First-principles data

ωB97X-D3(BJ) predicts that gaseous BCl2(dmae)⁺ (doublet, cation of: dichloro(2-dimethylaminoethoxy)borane) has a ZPVE of 4.214 eV. ωB97X-D3(BJ) predicts that gaseous BN (name: boron mononitride) has a ZPVE of 0.099 eV and a harmonic vibrational frequency of 1600 cm^-1. ωB97X-D3(BJ) gives gaseous ZnEtCl⁺ (doublet, cation of: chloro(ethyl)zinc) a ZPVE of 1.717 eV. ωB97X-D3(BJ) predicts that gaseous n-Si4H10 (name: tetrasilane) has a ZPVE of 2.308 eV.